First-principles data

| Compound | System | Method | Remark | Result |
|---|---|---|---|---|
| Si-doped InSb (F-43m, 4.5×10²⁰ cm⁻³, 3.12% of Sb sites substituted) | ordered neutral dopants, r2SCAN+rVV10 lattice parameters of the pristine host, spin-orbit coupling neglected | DFT (r2SCAN) | not checked against measurements | free holes per dopant 1 |
| GaP (F-43m) at 6.25% Si occupancy of the P site (1.5×10²¹ Si atoms per cm³) | periodic charge-neutral doping, pristine r2SCAN lattice constants, SOC not included | TASK on r²SCAN geometries | not checked against measurements | free holes per dopant 1 |
| BP (F-43m) at 3.12% C occupancy of the P site (1.3×10²¹ C atoms per cm³) | periodic charge-neutral doping, pristine r2SCAN lattice constants, SOC not included | DFT (r2SCAN) | not checked against measurements | free holes per dopant 1 |
| P-doped ZnSe (F-43m, 3.4×10²⁰ cm⁻³, 1.56% of Se sites substituted) | periodic charge-neutral doping, pristine r2SCAN lattice constants, SOC not included | DFT (r2SCAN) | not checked against measurements | free holes per dopant 1 |
| Li-doped CdTe (F-43m, 4.5×10²⁰ cm⁻³, 3.12% of Cd sites substituted) | ordered neutral dopants, r2SCAN+rVV10 lattice parameters of the pristine host, spin-orbit coupling neglected | TASK on r²SCAN geometries | not checked against measurements | free holes per dopant 1 |
| Cd-doped GaP (F-43m, 7.7×10²⁰ cm⁻³, 3.12% of Ga sites substituted) | periodic charge-neutral doping, pristine r2SCAN lattice constants, SOC not included | TASK on r²SCAN geometries | not checked against measurements | free holes per dopant 1 |
| heavily Cd-doped InAlP₂ (P-4m2) with 3.12% substitution on the Al sublattice (3.4×10²⁰ cm⁻³) | long-range-ordered alloy, regularly spaced neutral dopants, constrained to the pristine r2SCAN cell, no SO coupling | TASK on r²SCAN geometries | not checked against measurements | free holes per dopant 1 |
| 2H-MoTe₂:Nb (P63/mmc, [Nb] = 5.4×10²⁰ cm⁻³, 4.17% of Mo sites) | neutral dopants periodically arranged in the layered bulk, cell fixed to the undoped r2SCAN+rVV10 one, spin-orbit interaction omitted | LAK on r²SCAN+rVV10 geometries | not checked against measurements | free holes per dopant 1 |
| Mg-doped AlAs (F-43m, 3.4×10²⁰ cm⁻³, 1.56% of Al sites substituted) | periodic charge-neutral doping, pristine r2SCAN lattice constants, SOC not included | LAK on r²SCAN geometries | not checked against measurements | free holes per dopant 1 |
| 2H-MoSe₂:P (P63/mmc, [P] = 6.7×10²⁰ cm⁻³, 2.08% of Se sites) | neutral dopants periodically arranged in the layered bulk, cell fixed to the undoped r2SCAN+rVV10 one, spin-orbit interaction omitted | HSE06 on r²SCAN+rVV10 geometries | not checked against measurements | free holes per dopant 1; computed EC − EV of the undoped host 1.388 eV |
| BAs (F-43m) with Cd on 6.25% of the B sites (2.3×10²¹ cm⁻³) | periodic array of neutral dopants, at the undoped r2SCAN lattice, no spin-orbit coupling | TASK on r²SCAN geometries | not checked against measurements; one dopant per cell can't show mixed charge states | free holes per dopant 1 |
| ZnTe (F-43m) at 6.25% As occupancy of the Te site (1.1×10²¹ As atoms per cm³) | ordered neutral dopants, r2SCAN+rVV10 lattice parameters of the pristine host, spin-orbit coupling neglected | DFT (r2SCAN) | not checked against measurements | free holes per dopant 1 |